We ran r²SCAN+rVV10 on the reaction NH3(g) → N(surface) + 3/2 H2(g) on N adsorbed on clean Al(100), coverage 12.6 nm⁻² (A = 1.27 nm² per surface cell) (remark: this method missed its lab check; a rebuilt layer, which a real surface needn't reach) and found that its mean reaction energy (from zero up to this coverage) is -1.31 eV.

When the reaction O(g) → O(surface) on 4H-SiC(000-1) with one H per top C atom, after an uptake of 24.4 O nm⁻² (A = 0.98 nm² per surface cell) is calculated with r²SCAN+rVV10 (remark: this method missed its lab check on metals; a rebuilt layer, which a real surface needn't reach; on the hexagonally stacked one of this polytype's two terraces), the mean reaction energy (from zero up to this coverage) is -5.97 eV.

When the reaction O(surface) + Cl2(g) → 2 Cl(surface) + 1/2 O2(g) on Cl-substituted rutile GeO2(110) (initially bare, 3.7 O/nm² replaced, 2 Cl per O) (A = 1.07 nm² per surface cell) is calculated with HSE06//r²SCAN+rVV10 (remark: not checked against measurements; sensitive to the slab's thickness), the mean reaction energy (from zero up to this coverage) is 0.22 eV.

When the reaction O(surface) + 1/2 S2(g) → S(surface) + 1/2 O2(g) on rearranged form of bare monoclinic ZrO2(001), after replacing 11.2 O per nm² by S (A = 1.07 nm² per surface cell) is calculated with RPBE//r²SCAN+rVV10 (remark: not checked against measurements; a rebuilt layer, which a real surface needn't reach), the mean reaction energy (from zero up to this coverage) is 2.04 eV.